monoclinic InBAlN3 [P21, no. 4] | PBE | hole mass (harmonic mean over directions) 0.961 m_e
trigonal MgCd3Zn4O8 [P3m1, no. 156], uniaxial [0001] strain of -0.5% | PBE | mean transverse strain 0.185 %
CuAu-I ordered InGaAs2 [P-4m2], +3% uniaxial strain along [110], other dimensions held | AM05 | energy relative to the unstrained cell 5.986 meV/atom | uniaxial stress, positive in tension 2.552 GPa
orthorhombic CoPdSbAs [Pmm2, no. 25], under biaxial strain of -1.2% in the (001) plane | WC | density of states within about 0.2 eV of the Fermi level 0.588 states/eV per atom